Calculated properties

[r2SCAN] amorphous In-Ga-Zn oxide (In:Ga:Zn = 2:1:2), O atom (bonded to 1 Ga and 3 Zn; 2.72 Å from the defect) at an O vacancy holding one H (charge +1; as H on metal; the missing O was bonded to 1 In, 1 Ga and 2 Zn; nearest metals Zn at 2.0 Å, Zn at 2.0 Å, Ga at 2.2 Å, In at 2.9 Å and Zn at 3.1 Å) (remark: such values missed their lab check; a learned potential made the glass; includes a lasting rearrangement of the glass): nuclear quadrupole coupling constant C_Q of ¹⁷O = -4.06 MHz, quadrupole asymmetry parameter η = 0.45
[r²SCAN ΔSCF on r²SCAN+rVV10 geometries] non-crystalline HfO2 carrying 6.7 OH per nm² of surface, surface O atom (bonded to H and Hf, and to Hf of the adsorbate; donating an H bond to O; level with the adsorbate-free surface's top heavy atom) beside intact adsorbed HfCp(NMe2)3, adsorbed at a surface density of 0.84 × 10¹⁴ per cm² (remark: its lab check passed, but had no case like this; one small patch, and a learned potential made the glass; at best metastable, as a reacted form is lower; a bond of the surface opens): oxygen 1s ionisation energy referred to the adsorbate-free surface's vacuum level after calibration against a single measured line = 535.50 eV, O 1s chemical shift referenced to the substrate's own O 1s line = 1.15 eV, O 1s XPS shift due to initial-state effects, measured from the substrate's own peak = 0.45 eV, O 1s XPS shift due to final-state effects, measured from the substrate's own peak = 0.70 eV
[r²SCAN-D4//ωB97X-D3(BJ)] gas-phase dissociation ZnMe(SiCl3) → Zn(SiCl3) + CH3 (remark: not checked against measurements): BDE at 0 K = 2.82 eV
[r2SCAN] amorphous In-Ga-Zn-O (In:Ga:Zn = 10:1:1), hydroxyl's H at interstitial H (charge -1; with two electrons trapped on metals) (remark: such values missed their lab check, which had only other elements; a learned potential made the glass; most sites may ionize in a larger cell; some sites aren't minima in HSE06; most sites include a lasting rearrangement of the glass; most sites are probably less stable than at charge +1): absolute ²H quadrupole coupling constant C_Q, averaged over 17 sites = 0.247 MHz, min. absolute ²H QCC (C_Q, 17 sites) = 0.172 MHz, magnitude of the ²H NQCC C_Q, highest of 17 sites = 0.290 MHz, variability (1 SD) in the magnitude of the ²H QCC (C_Q) across 17 sites = 0.034 MHz, size of the quadrupole coupling C_Q of ²H (mean over the 4 sites where its O is bonded to 2 In) = 0.215 MHz, mean magnitude of the ²H quadrupolar coupling constant C_Q over the 3 sites whose O is bonded to 2 In and 1 Zn = 0.253 MHz
[PBEsol on r²SCAN geometries] an extra Ru atom in amorphous SiBCN with 8% H, mean over cells' lowest sites (remark: not checked against measurements; the glass is a bond-switching model; the guest binds to a flaw of the glass in some cells; this method may prefer other sites): E(0/−1) - E_VBM = 1.95 eV
[r2SCAN] the Σ41 (443)[1-10] symmetric tilt grain boundary in bcc Ta (remark: not checked against measurements; may depend on the cell's size): ideal work of separation referenced to relaxed pristine surfaces = 4.42 J m⁻²
[HSE06] SiO2 on polar GaN surfaces, Si atom (bonded to 3 O at 1.62 to 1.65 Å; 1.4 Å from the defect's centre; 4.0 Å into the amorphous SiO2 from the interface at the Ga face (0001) of GaN) at an O vacancy (charge 0; 3.6 Å into the amorphous SiO2 from the interface at the Ga face (0001) of GaN) in a stack (remark: one small model of the interface): ground-state intrinsic atomic orbital (IAO) charge on the silicon atom = 1.38 e
[ωB97X-D3(BJ)] gaseous WH2⁺, sextet, rearranged, cation of: tungsten dihydride: W-H distance (min.) = 1.934 Å, H–W–H angle = 24 degrees
[HSE06] O_i near the a-HfO2/a-SiO2 interface, within amorphous HfO2, 0.3 Å off interface 2, attached to 2 O in charge state q = +2, to 1 Hf and 1 Si in charge state q = -2, electron chemical potential at the VBM of a-HfO2, O2 molecules as reference (remark: one site in one model; the defect moves or rebonds away from this site; not checked against measurements): ΔE_f, charge state -1 = 3.49 eV
[r²SCAN+rVV10] α-cristobalite SiO2(101) with 4.9 Q³ silanols/nm², surface O atom (bonded to Si; accepting an H bond from N, accepting an H bond from O; level with the adsorbate-free surface's top heavy atom) beside reacted Zr(NMe2)4 (turned into C8H26N4Zr (with H2 from the slab, on O)), adsorbed at a surface density of 0.61 × 10¹⁴ per cm² (remark: other products may be lower): bond distance R(O–Si) = 1.57 Å, acceptor···H separation in the H bond accepted from O–H = 1.78 Å, acceptor···H separation in the H bond accepted from N–H = 1.57 Å
[PBE0-D3(BJ)//ωB97X-D3(BJ)] the gas-phase dissociative ionization e⁻ + MoCp2Me2 → MoCpMe2⁺ + Cp + 2 e⁻ (remark: not checked against measurements; a ground state's spin is unsure): E_th (thermochemical, 0 K) = 9.67 eV
[PBE0-D3(BJ)//ωB97X-D3(BJ)] gas-phase ion-pair formation e⁻ + IrCp(C2H4) → Ir(C2H4)⁺ + Cp⁻ + e⁻ (remark: not checked against measurements): E_th (thermochemical, 0 K) = 9.63 eV
[optB88-vdW//rev-vdW-DF2] the reaction cyclo[CH(CH2CH3)CH2CH2CH2CH2]* → cyclo[C(CH2CH3)CH2CH2CH2CH2]* + H* on Mo(110) (remark: not checked against measurements): reaction energy for separately adsorbed reactants and products = -0.08 eV
[r²SCAN+rVV10] OSG (SiCOH) with two methyl groups per three Si atoms (modeled as Si27C18O45H54), reaction Si-CH3 + HBr → Si-Br + CH4 of one molecule with one Si-CH3 bond, one site picked for a low-lying product, d(Si–C) = 1.85 Å, attacked Si bound to 3 O + 1 C, leaving C to 3 H + 1 Si, ∠Si–C–X = 111°, 111°, 111° (remark: the glass is a bond-switching model): change in zero-point energy on forming the prereaction complex from the gas-phase molecule and the empty glass = 0.06 eV, ZPE correction to the TS energy (relative to the gas-phase molecule and the empty glass) = 0.09 eV, zero-point contribution to the reaction energy (referenced to the isolated molecule and the empty glass, by-product in the gas phase) = 0.08 eV
[r²SCAN on r²SCAN+rVV10 geometries] vitreous Si2N2O, reaction Si-N + H2O → Si-OH + H-N of one molecule with one Si-N bond, scission of a representative 1.75 Å bond, with 4 N around the attacked silicon and 3 Si around the leaving nitrogen, whose other bonds lie 90° and 151° from it (remark: barely checked against measurements; a learned potential made the glass; other bonds change too; probably about 0.2 eV too low, to judge by coupled cluster on molecules; includes the molecule's move from another atom, where it may react more easily): E_act with respect to the molecule's most favorable state next to the bond = 2.31 eV
[HSE06] wurtzite GaN, F interstitial next to the F interstitial (F_i–F_i), charge -1, spin 1/2, about Cs symmetry, nucleus: N with 3 Ga at 1.90 to 1.96 Å, with the most spin: nitrogen-14 hyperfine interaction tensor eigenvalue closest to zero = -7.45 MHz, intermediate-magnitude principal value of the ¹⁴N hyperfine tensor = -7.68 MHz, largest-magnitude principal value of the ¹⁴N hyperfine tensor = 112 MHz, core contribution to A_iso(¹⁴N) = -40.8 MHz
[PBE0-D3(BJ)//ωB97X-D3(BJ)] the gas-phase ion-pair formation e⁻ + TaF5(thf) → TaF5⁻ + THF⁺ + e⁻, thf: tetrahydrofuran (remark: not checked against measurements): E_th (thermochemical, 0 K) = 9.15 eV
[r2SCAN] cubic Al1 Ni1 [Pm-3m], vacancy-assisted Mo migration, on the Al sublattice, in a pair with one Al vacancy (remark: this method missed its lab check): E_a for diffusion at constant c_v = 1.91 eV
[dielectric-dependent range-separated hybrid r²SCAN] Ni substituting for Se in free-standing monolayer 1T-PtSe2 (remark: an unsure charge correction; such values missed their lab check): E(−1/−2) - E_VBM = 2.65 eV, E_CBM - E(−1/−2) = -0.18 eV, ε(-1/-2) − E_vac = -3.79 eV
[HSE06 on r²SCAN geometries] amorphous indium gallium oxide with an atomic In:Ga ratio of 1:1, O atom (bonded to 1 In and 2 Ga at 1.78 to 2.05 Å), sample 1, generated by quenching, no defect introduced (remark: such values missed their lab check; a learned potential made the glass): nuclear quadrupole coupling constant C_Q of ¹⁷O = -4.37 MHz
[scalar-relativistic Hartree-Fock] isolated system of one neutral rhodium atom and one neutral lead atom, lowest state identified, spin-unrestricted SCF (remark: unlike r2SCAN's): net number of unpaired electrons at 0.5 Å = 3, net number of unpaired electrons at 1.4 Å = 3
[rev-vdW-DF2//r²SCAN+rVV10] bare Cu(111), reaction Ru(EtCp)2 → C14H17Ru* + H* (by C-H scission; Ru(EtCp)2 = bis(ethylcyclopentadienyl)ruthenium) at a full inhibitor layer of hexanethiol (bound by HexSH → C6H13S* + ½ H2; 6.1 per nm²), 1.48 nm² cell (remark: not checked against measurements; a surface atom is drawn up, over an unknown barrier; from a constrained structure, not a true saddle): E_TS relative to the separated reactants = 5.69 eV, activation energy from the adsorbed state = 6.06 eV, shift of the transition-state energy by the inhibitor, inhibited less uninhibited surface, each at its best site = 5.35 eV
[r2SCAN] orthorhombic Si2 Ti1 [Fddd], bromine trapped by the titanium vacancy, Br coordinated by 4 Ti and 10 Si, one Si displaced from its lattice site onto the Ti sublattice (remark: not checked against measurements): interstitial Br–vacancy binding energy without zero-point correction (positive = attractive) = 2.52 eV, binding energy E_b between the vacancy and the Br interstitial (zero-point vibrations included, positive if binding is favourable) = 2.52 eV
[PBEsol] interstitial O in a stack of amorphous Al2O3 between Mo(110) electrodes, 1.3 Å from the electrode's outer plane at interface 2, 8.9×10¹³ per cm² (remark: one site in one model): Bader charge transfer from defect to electrode, in electrons gained by the electrode = -0.93, Q_Bader(O) = -1.23 e
[r²SCAN+rVV10] a free-standing (10-10) film of 6 cation layers cut from wurtzite (P63mc) AlN, bare (remark: not checked against measurements): average surface M–N_3c bond length = 1.80 Å, ⟨q_Bader⟩ of surface N_3c = -2.33 e, average surface M–N_4c bond length = 1.88 Å, ⟨q_Bader⟩ of surface N_4c = -2.43 e
[HSE06] triclinic Hf1 O4 Zr1 [P-1], W interstitial (W_i), alloy with an ordered atomic arrangement (remark: a lower state may be missing; this method missed its lab check on levels): emission linewidth at room temperature for electron capture by the +4 charge state = 0.64 eV
[r²SCAN+rVV10] fluorine-terminated m-ZrO2(-111) with a F surface density of 18.0 nm⁻², ligand transfer F* + Si(CH3)4 → CH3* + SiF(CH3)3, which hands CH3 to a top Zr atom (originally bonded to 5 F and 3 O), cell area 1.33 nm² (remark: other bonds change too; the starting site has a lower form; the surface is metastable, as it has a lower form): difference in zero-point energy between the transition state and the adsorbed state (TS minus adsorbed) = 0.01 eV, zero-point correction to the apparent activation barrier, measured from the separated reactants = 0.03 eV
[r²SCAN-D4//ωB97X-D3(BJ)] gaseous NbOF, name: fluorooxoniobium (remark: not checked against measurements; a ground state's spin is unsure): adiabatic electron affinity (AEA) = 1.39 eV, VDE (anion) = 1.62 eV
[r²SCAN+rVV10] lanthanum-doped wurtzite Ga0.75Sc0.25N (12.5% of cation sites), fully relaxed Ga30Sc12La6N48 supercell, one special quasi-random structure: mean net Bader charge of Ga = 1.61 e, mean net Bader charge of La = 1.84 e, mean net Bader charge of Sc = 1.89 e, mean net Bader charge of N = -1.71 e
[CCSD(T)//PBE0-D3(BJ)] gas-phase reaction Pt(CO)3 → Pt(CO)2 + CO (remark: not checked against measurements): bond dissociation enthalpy, ΔH_298 = 70.9 kJ/mol
[LC-ωPBE-D3(BJ)/SMD//B3LYP-D4] aqueous Si-N acid hydrolysis of Si(NH2)2F-NHSiH3 (SiN cluster model) with H3O⁺, 1 M etchant, 4 more waters treated explicitly, associative channel, distinct from the lowest-lying path found (remark: this method missed its lab check; a structure keeps a stray imaginary mode; ωB97M-V's Si-N barriers are far below those from measured etch rates): largest free energy barrier at 25 °C measured from the reactants or any preceding minimum = 32.2 kJ/mol
[r²SCAN+rVV10//rev-vdW-DF2] cleavage of adsorbed RhO(hfac) into surface-bound RhO and hexafluoroacetylacetonate fragments on Rh(211), hfac: hexafluoroacetylacetonate (remark: the same calculation in rev-vdW-DF2 missed its lab check; the barrier may be too low, as DFT didn't follow the whole path; the saddle is mainly another motion than the bond's breaking; the slab's lower magnetic state isn't used): reaction barrier measured from the adsorbed reactant = 0.70 eV